Simulation summary

Task: estimate the PBEsol ΔSCF on r2SCAN+rVV10 geometries result for an N atom (in Cl2H2NZr; bonded to 2 H and Zr; accepting an H bond from O) of the adsorbed product of the step O-ZrCl3* + NH3 → O-ZrCl2(NH2)* + HCl (earlier: ZrCl4 binds at O-H and loses Cl as HCl) on α-cristobalite SiO2(101) surface with 4.9 single silanol groups per nm² (θ = 0.61 nm⁻²) (remark: its lab check passed, but had no case like this; the product may have lower forms).
Answer: core-level N 1s binding energy (from the vacuum level of the adsorbate-free surface, calibrated to one measured line) 403.89 eV